At the optPBE-vdW level, RuAlCl6 (R-3m, rhombohedral) (uniaxial strain ∥ [0001]: +2%) (remark: not the ground state) shows a magnetic moment per atom of 0.00 μB/atom. At the PET-OMAD-S (machine-learned potential) level, AlB2N3 (P3m1, trigonal) (external pressure of 3 GPa) shows a V/N of 7.3 Å³/atom. At the TASK level, Sr2P2O7 (C2/m) (+1.12% shear strain between [001] and [010]) shows a calculated energy band gap of 7.94 eV. At the r2SCAN level, ordered Cd0.25Zn0.75O (R3m, rhombohedral) ((11-20) biaxial strain, ε = -2.4%) (remark: without LO-TO splitting) shows a maximum zone-center phonon frequency (no LO-TO splitting) of 598 cm-1. At the HSE06 level, Hf2S3Se (Pm) shows a calculated direct band gap of 1.766 eV. According to r2SCAN+D4, Ga4PAs2Sb (R3m) has a V/N of 23.3 Å³/atom. At the PBEsol level, Fr2RhF5 (P4/mmm, tetragonal) ((001) biaxial strain, ε = -3%) shows an electronic DOS in a window of about ±0.2 eV centered on the Fermi energy of 0.770 states/eV per atom, a near-E_F spin polarization of -28.28 %, a maximum spin magnetic moment on a single atom of 0.143 μ_B, an energy difference ΔE with respect to the unstrained lattice of 5.042 meV per atom and a half-trace of the in-plane stress tensor (compression negative) of -1.217 GPa. According to PET-OMAD-S (machine-learned potential), In4N2PAs (I-4, tetragonal) ((001) biaxial strain, ε = +3%) has a minimum optical phonon frequency ω_min at the Γ point (imaginary modes negative) of 70.08 cm-1.